At the r2SCAN with HSE06 band edges level, a Li interstitial (Li_i) in Cs2I4O11 in P2_1/c, monoclinic (in equilibrium with the host's decomposition products) (remark: further charges may be stable) shows a formation energy with Fermi level at valence band top (charge +1) of -0.23 eV.
At the r2SCAN+rVV10 level, the (10-11) surface of Sc2BiSb in P63/mmc (ending in Sc over Sb and, on the other side, ending in Bi over Sc and Sb) shows a mean surface energy of 1.12 J/m² and a mean tensile surface stress averaged over directions of 0.4 N/m.
According to DFT-r2SCAN, the La–Nb complex (LaHf–NbHf) in m-HfO2 has a lowest energy found relative to the nearest pair (charge 0, 4.54 Å apart) of 0.25 eV.
At the DFT-r2SCAN level, the (100) facet of Sr2Ir4InSb3 (strontium iridium indium antimonide) in P-4m2, tetragonal (top layer SrIr2InSb, then SrIr2Sb2) shows a work function of 3.82 eV.
According to r2SCAN+rVV10 with HSE06 band edges, As vacancy in chalcopyrite CdGeAs2 in I-42d (remark: further charges may be stable) has a transition level above valence band (0/-1) of 0.04 eV and a transition level below conduction band (0/-1) of 0.48 eV.
At the DFT-HSE06 level, Li substituting for Zn (LiZn) in Zn2SnO4 (zinc tin oxide) in Cmmm, orthorhombic (remark: further charges may be stable) shows a transition level above valence band (0/-1) of 0.88 eV and a transition level below conduction band (0/-1) of 1.60 eV.
According to DFT-HSE06, the (11-20) facet of Te2Se in R3m, rhombohedral (top layer Te2Se, then Te2Se, from the bulk band edges) has an ionization energy of 5.24 eV.
According to DFT-HSE06, the (001) facet of PbIn2S4 (lead indium sulfide) in Pnma, orthorhombic (top layer S, then PbS, from the bulk band edges) has an ionization energy of 6.37 eV.
At the DFT-r2SCAN level, the (01-1) facet of Y4Zr3O12 (yttrium zirconium oxide) in P-1, triclinic (top layer 2 O, then O, from the bulk band edges) shows an ionization energy of 6.73 eV.
At the r2SCAN+rVV10 level, MoTe2 in R3m shows an exfoliation energy of 22.0 meV/Å², an exfoliation energy of 80 meV/atom, a layer ionisation energy of 5.08 eV and a layer electron affinity of 3.90 eV.
According to r2SCAN with HSE06 band edges, Cl on S's site in CaHfS3 in Pnma (site 4c at 0.47 0.25 0.62, in the growth that favours it most) has a formation energy with Fermi level at valence band top (charge +1) of -1.45 eV and a formation energy with Fermi level at valence band top (charge 0) of 0.89 eV.
According to r2SCAN with HSE06 band edges, Mg on In's site in calcite-type InBO3 in R-3c (remark: further charges may be stable) has a unpaired electrons (charge 0) of 1 and a unpaired electrons (charge -1) of 0.00.
According to DFT-HSE06, the (01-12) facet of 57R-SiC (top layer SiC (out of Si3C3), then SiC (out of Si4C4), half a layer of Si4C4, Si4C4, Si3C3 (out of Si4C4) and Si3C3, from the bulk band edges) has an ionization energy of 6.49 eV. As measured, SiC (phase not stated) has an ionisation energy of 6.46 eV (p-type; sum of electron affinity and band gap).
According to DFT-r2SCAN, the (100) facet of ordered Sr0.5Ca0.5GaN in P4mm, tetragonal (top layer half a layer of CaGaN, then SrGaN) has a work function of 3.58 eV.
At the DFT-HSE06 level, the (0001) facet of BaAgSb (barium silver antimonide) in P6_3/mmc, hexagonal (top layer half a layer of Ba, then AgSb, from the bulk band edges) (remark: The ionisation energy lies outside the usual range, so it may be wrong) shows an electron affinity of 0.56 eV.
According to DFT-r2SCAN, the (111) surface of Sr2CrReO6 in Fm-3m (ending in Cr over SrO3) has a work function of 2.65 eV.
According to DFT-HSE06, the (110) facet of weberite-type La3TaO7 (top layer half a layer of O, then 3 O, from the bulk band edges) has an ionization energy of 7.07 eV.
At the DFT-r2SCAN level, the (01-12) facet of Sr-Ca-Ag-Al compound SrCa2Ag2Al7 in R-3m, rhombohedral (top layer AgAl2, then Ca) shows an outer atoms move out from slab middle (Ag) of -0.12 Å and an outer atoms move out from slab middle (Al) of -0.11 Å.
According to r2SCAN+rVV10 with HSE06 band edges, a Se vacancy defect (VSe) in NaSmSe2 (sodium samarium selenide) in R-3m, rhombohedral (remark: further charges may be stable) has a zero phonon line (hole capture at charge +1) of 1.57 eV, a relaxation energy (hole capture at charge +1) of 0.66 eV, a mean phonon energy (hole capture at charge +1) of 17 meV, a lower bound on the Huang Rhys factor (hole capture at charge +1) of 38.8, a classical barrier to nonradiative capture (hole capture at charge +1) of 0.31 eV and an emission peak if radiative (hole capture at charge +1) of 0.91 eV.
At the r2SCAN with HSE06 band edges level, Ag vacancy in Ag2Zn3F8 in C2/m (in the growth that favours it most) (remark: further charges may be stable; Its formation energy is below zero at every Fermi level, so either the crystal takes up this defect in bulk, or a competing phase that would limit it isn't listed) shows a formation energy with Fermi level at valence band top (charge 0) of -0.16 eV and a formation energy with Fermi level at valence band top (charge -1) of 1.81 eV.
According to DFT-HSE06, the (011) facet of BaTeS3 in Pnma, orthorhombic (top layer half a layer of Te, then S, from the bulk band edges) has an ionization energy of 5.87 eV.
At the r2SCAN+rVV10 with HSE06 band edges level, N substituting for Te (NTe) in BaAgTeF in P4/nmm, tetragonal (remark: further charges may be stable) shows a zero phonon line (electron capture at charge 0) of 1.70 eV, a relaxation energy (electron capture at charge 0) of 0.49 eV, a mean phonon energy (electron capture at charge 0) of 13 meV, a lower bound on the Huang Rhys factor (electron capture at charge 0) of 37.8, a classical barrier to nonradiative capture (electron capture at charge 0) of 0.75 eV and an emission peak if radiative (electron capture at charge 0) of 1.21 eV.
At the r2SCAN with HSE06 band edges level, interstitial Te (Te_i) in MoTeO6 in R-3, rhombohedral (in equilibrium with the host's decomposition products) (remark: further charges may be stable) shows a formation energy with Fermi level at valence band top (charge +6) of -11.67 eV, a formation energy with Fermi level at valence band top (charge +4) of -7.65 eV and a formation energy with Fermi level at valence band top (charge +2) of -2.23 eV.
At the r2SCAN with HSE06 band edges level, Nd substituting for Mg (NdMg) in Mg2PN3 in Cmc2_1, orthorhombic shows a zero phonon line (hole capture at charge 0) of 4.03 eV, a relaxation energy (hole capture at charge 0) of 0.84 eV, a mean phonon energy (hole capture at charge 0) of 78 meV, a lower bound on the Huang Rhys factor (hole capture at charge 0) of 10.9, a classical barrier to nonradiative capture (hole capture at charge 0) of 3.03 eV and an emission peak if radiative (hole capture at charge 0) of 3.19 eV.